First-principles data

tetragonal Cr2Tl (space group I4/mmm); DFT-PBE; volume: 15.3 Å³ per atom
Pd3Ge (space group Pm-3m); DFT (LDA); volume: 14.2 Å³ per atom
trigonal MnFe2Ni9 (space group P-3m1), -3% (0001) biaxial strain; SevenNet-l3i5 (machine-learned potential); volume: 10.6 Å³ per atom
rhombohedral ordered Cd0.2Zn0.8S0.8Se0.2 (space group R3m), -0.75% (0001) biaxial strain; DFT-PBEsol; volume: 20.7 Å³ per atom